Simulation summary

| Crystal | Space group | Theory | Remark | Result |
|---|---|---|---|---|
| tetragonal MoO2 (100)/L-Mg2NF (101) stack, fit 2 | - | r2SCAN+rVV10 | this method failed a lab check: work of separation | work of separation W_sep 0.770 J/m2 |
| orthorhombic BaPd (111)/monoclinic Hf2Te (001) stack | - | r2SCAN+rVV10 | - | work of separation W_sep 1.11 J/m2; shortest interatomic distance across the interface 2.64 Å; contact potential -0.812 eV |
| trigonal Ta2C (0001)/tetragonal BaO2 (001) stack, fit 2 | - | r2SCAN+rVV10 | - | shortest interatomic distance across the interface 2.08 Å; interface dipole (ID) 0.242 eV |
| cubic LuPd (100)/monoclinic Y2MoO6 (110) stack | - | r2SCAN+rVV10 | this method failed a lab check: work of separation | work of separation W_sep 3.36 J/m2 |
| 2H-AgAlO2 (11-20)/hexagonal GaN (10-10) stack | - | r2SCAN+rVV10 | - | work of separation W_sep 2.12 J/m2; shortest interatomic distance across the interface 1.89 Å; interface dipole (ID) -0.644 eV |
| cubic RbCl (100)/C-type Lu2O3 (100) junction | - | r2SCAN+rVV10 with HSE06 band edges | - | valence band offset (RbCl relative to Lu2O3) -1.17 eV; conduction band offset (RbCl relative to Lu2O3) -0.596 eV |
| MgAl2S4/antimonene vdW heterojunction | - | r2SCAN+rVV10 | - | interfacial binding energy (Eb) 10.8 meV/Å^2; interlayer separation 3.77 Å; interfacial dipole shift -0.132 eV |
| P63/mmc Mg(0001) on P4/mmm TaRu(110) | - | r2SCAN+rVV10 | - | work of separation W_sep 2.73 J/m2; shortest interatomic distance across the interface 2.61 Å; contact potential -0.896 eV |
| γ-Y2Si2O7 | P21/c | DFT (r2SCAN) | - | formation enthalpy -3.50 eV atom⁻¹ |
| MoSeTe/InSe vdW heterojunction | - | r2SCAN+rVV10 with HSE06 band edges | this method failed a lab check: barrier for holes | valence band offset (InSe relative to MoSeTe) -1.42 eV |
| tetragonal Hg2GeSe4 (001)/orthorhombic InGaN2 (100) [wurtzite (11-20)] junction | - | r2SCAN+rVV10 with HSE06 band edges | - | valence band offset (Hg2GeSe4 relative to InGaN2) -0.566 eV; conduction band offset (Hg2GeSe4 relative to InGaN2) -1.04 eV |
| ThTe2I2 homobilayer | - | r2SCAN+rVV10 | - | normal stiffness 32.4 GPa/nm; shear stiffness 9.77 GPa/nm; interlayer gap d_gap (nucleus to nucleus) 2.32 Å |
| MgAl2S4 on WSi2N4 | - | HSE06 with r2SCAN's spin-orbit shift | - | theoretical Eg(WSi2N4) 2.73 eV; theoretical Eg(MgAl2S4) 3.02 eV |
| Ag(001) on KCl(001) (rock salt structure) | - | r2SCAN+rVV10 | this method failed a lab check: a work of adhesion's change between two substrates | work of separation W_sep 0.370 J/m2; Wad (capped at 2γ_metal) 0.371 J/m2; angle of contact 136 degrees |
| tetragonal Ag2BaGeS4 (001)/cubic PbSe (100) junction | - | r2SCAN+rVV10 with HSE06 band edges | - | valence band offset (Ag2BaGeS4 relative to PbSe) -0.458 eV; conduction band offset (Ag2BaGeS4 relative to PbSe) 0.857 eV |
| cubic GeTe (100)/wurtz-stannite Cu2CdSiSe4 (010) junction | - | r2SCAN+rVV10 with HSE06 band edges | - | valence band offset (GeTe relative to Cu2CdSiSe4) 1.39 eV; conduction band offset (GeTe relative to Cu2CdSiSe4) 0.101 eV |